Computed values

At the DFT (r2SCAN) level, SrThO3 [R3c] shows a largest e$_{33}$ over all crystal orientations of 0.42 C/m2, a maximum longitudinal piezoelectric coefficient d$_{33}$ of 6.8 pC/N, a g$_{33}$,max of 43.6 mV m/N, a largest shear component of the piezoelectric tensor d$_{ij}$ of 7.7 pC/N, a hydrostatic piezoelectric strain constant of 1.1 pC/N and a maximum electromechanical coupling coefficient k_t² of 0.9 %.